Compound & Theory & Remark & Schottky barrier to the conduction band [eV] & Schottky barrier to the valence band [eV] \\
\hline
Sc(0001)/1L WSe$_2$ junction & r2SCAN+rVV10 with HSE06 band edges & the sheet didn't stay whole; this method failed a lab check: a barrier's change between two contacts, against spectra & 0.540 & 1.21 \\
cubic VN(100)/tetragonal PbClF(001) interface & r2SCAN+rVV10 with HSE06 band edges & this method failed a lab check: a barrier's change between two metals on one substrate & 0.205 & 4.08 \\